DFT results

DFT (PBEsol) gives a 2D sheet of SnTe a ΔH_f of -0.2 eV/atom.
DFT (PBEsol) gives Sn2Si4CGe5 (space group No. 8) (remark: doubtful: it includes the strain energy of another functional's geometry) a ΔH_f of 0.3 eV/atom.
DFT (PBEsol) gives GeSi5C6 (space group No. 156) a ΔH_f of -0.2 eV/atom.
MACE-MPA-0 (machine-learned potential) gives LiMgHBr2 (space group P2/m) a ΔH_f of -1.1 eV/atom.
DFT-LDA gives Sc3InAl2N6 (space group No. 38) (remark: doubtful: it includes the strain energy of another functional's geometry) a ΔH_f of -1.5 eV/atom.
DFT-LDA gives Bi3AlO6 (space group No. 146) a ΔH_f of -1.6 eV/atom.
r2SCAN+D3(BJ) predicts that WSTe (space group No. 160) has a ΔH_f of -0.5 eV/atom.
SevenNet-l3i5 (machine-learned potential) gives Na2InAl (space group F-43m) a ΔH_f of 0.0 eV/atom.
DFT (PBEsol) predicts that PbFe2TiO6 (space group No. 146) has a ΔH_f of -1.8 eV/atom.
MACE-MPA-0+D3(BJ) (machine-learned potential) gives Al2TeO6 (space group P-421m) a ΔH_f of -2.2 eV/atom.
PBE+D3 predicts that InGa2Al3As6 (space group No. 157) has a ΔH_f of -0.4 eV/atom.
DFT (PBEsol) predicts that CdTaVO6 (space group No. 2) (ordered P-1 structure with 33% unlike-atom pairs) has a ΔH_f of -2.3 eV/atom.